Simulation summary

Q: What does PBEsol give for Ba3HfTi2O9 (P-3m1)?
A: The elastic stiffness coefficient c33 is 322.5 GPa, the elastic stiffness coefficient c44 is 110.8 GPa, the Poisson's ratio (Hill) is 0.238, the isotropic aggregate VP is 6.790 km s⁻¹, the isotropic aggregate VS is 3.979 km s⁻¹ and the Debye temperature (elastic) is 557.2 K.

Q: What does r²SCAN give for Nb2VRh (Ama2)?
A: The average volume per atom is 15.9 Å^3/atom.

Task: estimate the r²SCAN result for ScZrPd4Ga2 (P-6m2).
Answer: average volume per atom 17.0 Å^3/atom

Task: estimate the HSEsol result for SrLaO4 (Cm) (+2.25% equibiaxial strain in (100)).
Answer: lowest zone-center optical phonon frequency (negative if imaginary) -207.1 1/cm

Q: What does r²SCAN give for MgHg3ZnTe5 (R3m) (remark: doubtful: the gap is so narrow that the bands may be crossed or inverted)?
A: The theoretical band gap is 0.12 eV.

Q: What does LDA give for ordered ScAl0.5Ga0.5 (Fm-3m)?
A: The formation energy per atom is -0.56 eV/atom.

Task: estimate the PBEsol result for Sc2HfInC (P4/mmm).
Answer: lowest zone-center optical phonon frequency (negative if imaginary) 123.4 1/cm

Q: What does CAM-B3LYP give for SrHN (Cmcm)?
A: The theoretical minimum vertical band gap is 5.402 eV.

Q: What does r2SCAN+SOC give for CaRuP (P4/nmm) (remark: doubtful: the cell's symmetry or starting geometry may have kept it from a lower structure)?
A: The density of states within about 0.4 eV of the Fermi energy is 0.543 states/eV per atom.

Task: estimate the PBEsol result for MgIn2HfO6 (R3) (-1.5% axial strain in the [11-20] direction).
Answer: lowest zone-center optical phonon frequency (negative if imaginary) 119.0 1/cm

Task: estimate the MACE-MPA-0 (machine-learned potential) result for Mg4Sc4CoNi (Cmmm).
Answer: compression modulus 55 GPa

Task: estimate the PBEsol result for BaSr2CaSe3S (Pm).
Answer: isotropic aggregate VP 4.397 km s⁻¹, isotropic aggregate VS 2.555 km s⁻¹ and Debye temperature (elastic) 273.8 K

Q: What does r²SCAN give for LiScTe2 (P3m1)?
A: The harmonic average of the effective mass of holes over crystal directions is 0.312 m₀.

Q: What does SOGGA11 give for Ti3TaIn2 (P4/mmm) (at 10 GPa) (remark: without LO-TO splitting)?
A: The highest phonon wavenumber at q = 0 (without LO–TO splitting) is 258 1/cm.

Q: What does Stillinger-Weber (force field) give for ordered HgS0.6Te0.4 (I-4m2)?
A: The compression modulus is 54 GPa.

Q: What does PBEsol give for CaCdZn2S4 (Amm2) (-1.5% axial strain in the [100] direction)?
A: The strain energy per atom is 1.011 meV/atom and the axial stress under uniaxial loading (tensile positive) is -0.948 GPa.

Task: estimate the TM result for zincblende HgTe (-1% axial strain in the [110] direction).
Answer: theoretical band gap 0.00 eV
Measurements on unstrained HgTe (F-43m) find a band gap of 0.0 eV (300 K).

Task: estimate the r²SCAN result for Na4Ta3NbO12 (Im-3m) (remark: without LO-TO splitting).
Answer: highest phonon wavenumber at q = 0 (without LO–TO splitting) 950 1/cm

Q: What does r2SCAN+D3(BJ)-ATM give for Sc2AsPS8 (P1)?
A: The average volume per atom is 22.5 Å^3/atom.

Q: What does r²SCAN give for RhSi2 (Fm-3m)?
A: The lowest zone-center optical phonon frequency (negative if imaginary) is 277.8 1/cm.

Task: estimate the SOGGA result for Ba3Mg2As4 (C2/m) (pressurized to 1.5 GPa) (remark: without LO-TO splitting).
Answer: highest phonon wavenumber at q = 0 (without LO–TO splitting) 279 1/cm

Task: estimate the r2SCAN+D4 result for CaHOF (R3m) (+0.8% biaxial strain in the (0001) plane).
Answer: average volume per atom 13.7 Å^3/atom

Q: What does r²SCAN give for NaPSe3 (C2/m) (remark: doubtful)?
A: The harmonic average of the effective mass of holes over crystal directions is 0.709 m₀.

Task: estimate the PET-OMat-S (machine-learned potential) result for ordered K0.5Na1.5O (P-4m2).
Answer: lowest zone-center optical phonon frequency (negative if imaginary) 46.72 1/cm